Compound & Space group & Case & measured & Theory & Remark & CBM depth below vacuum [eV] \\
\hline
scandium tantalate & P2/m, #10 & two-dimensional structure, 1 layer & - & r2SCAN & - & 4.26 \\
CdCl2-type cobalt chloride & R-3m, #166 & two-dimensional structure, 1 layer & - & r2SCAN+rVV10 & - & 5.39 \\
Se2 Te2 Ti1 Zr1 & - & Sc-for-Zr substitution in a sheet, 1 in 12 & - & HSEsol & doubtful & 5.07 \\
Mn2GeO4 & - & (010) film, about 14 Å thick, with Mg for the outermost Mn & - & HSE06 & doubtful & 3.18 \\
I5 In4 Rb1 & - & thin (100)-oriented layer, about 11 Å thick ({310} on the underlying cubic axes), with Li for the outermost In & - & mTASK & - & 1.11 \\
(110) Bi1 Se4 Tl5 surface & C2/m, #12 & 8.3 Å film & - & LAK & - & 2.97 \\
H2 Li1 N1 & - & Ni-for-Li substitution in a sheet, 25% Ni & - & HSE06 & doubtful & 1.46 \\
(010) Cr1 In2 O8 Te1 surface & Cmmm, #65 & 6.9 Å film & - & MS0 & - & 6.34 \\
Bi5Sb7 & Cm & (010) surface, 13.2 Å film & - & HSE06 & doubtful: the cells may differ in a second way, such as a distortion that only some of them made, so their differences needn't come from the stated change & 4.26 \\
Ba2 Ca1 O6 Te1 & - & thin (110)-oriented layer, about 12 Å thick, with Se for the outermost O & - & PBEsol & - & 3.97 \\
CdI2 & R-3m & sheet, 3 layers & - & rVV10 & - & 4.26 \\
(010) ordered AlP$_{0.6}$As$_{0.4}$ surface & Cm, #8 & 7.8 Å film & - & WC & - & 4.23 \\
(11-20) Cu1 F6 Mg1 Na1 surface & P312, #149 & 7.7 Å film & - & PBEsol & - & 7.52 \\
iron tetraphosphide & - & thin (110)-oriented layer, about 9 Å thick & - & HSE12 & - & 4.10 \\
(100) gallium arsenide surface & P4$_2$/mnm, #136 & 13.8 Å film & GaAs (F-43m): electron affinity = 4 eV (single crystal, (100) face, photoemission yield spectroscopy) & HSEsol & - & 3.93 \\
MgZn2Te3 & Cc & (010) surface, 13.2 Å film & - & PBEsol & - & 3.44 \\